| crystal | symmetry | case | method | remark | surface formation energy [J/m^2] |
|---|---|---|---|---|---|
| Ga6PAs5 | Cm | (010) surface, 6.1 Å thin film | PBE+D3(BJ) | doubtful: it includes the strain energy of another functional's geometry | 0.9 |
| Zr3NbC4 | R-3m | (11-20) surface, 6.6 Å thin film | PET-MAD-S 1.6 (machine-learned potential) | - | 3.3 |
| hexagonal gadolinium oxide | - | (0001) surface, 17.5 Å thin film | MACE-MPA-0+D3(BJ) (machine-learned potential) | - | 1.2 |
| B2 CoAl | Pm-3m | (110) surface, 12.0 Å film | GGA-PBEsol | - | 2.4 |
| ordered Pb2Si0.5Ge0.5 | P4/mmm | (101) surface, 8.3 Å thin film | PW91 | doubtful: it includes the strain energy of another functional's geometry | 0.4 |
| nickel(II) sulfide | Fm-3m | (001) surface, 14.0 Å thin film | PET-OMat-S (machine-learned potential) | - | 0.2 |
| VMoN2 | P-3m1 | (10-10) surface, 7.2 Å film | SevenNet-l3i5 (machine-learned potential) | - | 1.9 |
| TiGeSi | Fdd2 | (010) surface, 8.6 Å thin film | GGA-PBEsol | - | 2.0 |
| Ti2N2O | Cmc21 | (010) surface, 9.0 Å thin film | DFT-LDA | doubtful: it includes the strain energy of another functional's geometry | 1.6 |
| wolframite-type manganese molybdate | - | (001) surface, 5.0 Å thin film | MACE-MPA-0 (machine-learned potential) | not the ground state | 0.6 |
| L12 ScIn3 | Pm-3m | (111) surface, 7.7 Å thin film | r²SCAN | doubtful: it includes the strain energy of another functional's geometry | 0.7 |
| chalcopyrite CuInSe2 | I-42d | (110) surface, 8.2 Å film | PET-OMAD-S (machine-learned potential) | - | 0.4 |
| KFeCl3 | Pnma | (001) surface, 7.1 Å thin film | DFT-LDA | doubtful: it includes the strain energy of another functional's geometry | 0.4 |
| PtNiSi2 | Pmn21 | (100) surface, 7.0 Å film | GGA-PBE | - | 1.6 |
| PtCu2 | C2/m | (100) surface, 15.8 Å thin film | MEAM (force field) | - | 1.9 |
| Cu2GeSe4 | I-42m | (101) surface, 9.5 Å film | GGA-PBEsol | - | 0.4 |